| formula | system | method | remark | core-level Hf 4f7/2 binding energy (from the vacuum level of the adsorbate-free surface, calibrated to one measured line) [eV] |
|---|---|---|---|---|
| hydroxylated m-HfO₂(1̄11) with terminal and bridging OH coverages of 2.3 and 2.3 nm⁻² | surface Hf atom (bonded to 6 O, and to O of the adsorbate; 1.6 Å below the adsorbate-free surface's top heavy atom) beside the adsorbed product of the step Ru(chd)(CO)3 → Ru(chd)(CO)2* + CO (chd = 1,3-cyclohexadiene), θ = 0.76 nm⁻² | HSE06 ΔSCF on r²SCAN+rVV10 geometries | its lab check passed, but had no case like this; its calibration, in a metal, may not carry over; the product may have lower forms; less sure for a transition metal in a compound | 21.67 |
| α-cristobalite SiO2(101) with 4.9 single silanols per nm² | Hf atom (in C2H8AlHfO3; bonded to 3 O, and to 2 O of the surface) of the adsorbed product of the step Hf-O-H* + AlMe3 → Hf-O-AlMe2* + CH4 (earlier: HfCl4 binds at O-H and loses Cl as HCl, then H2O replaces the grafted group's Cl with OH, releasing HCl (three times)), coverage 0.61 per nm² | PBEsol ΔSCF on r²SCAN+rVV10 geometries | its lab check passed, but had no case like this; its calibration, in a metal, may not carry over; the product may have lower forms; less sure for a transition metal in a compound | 22.54 |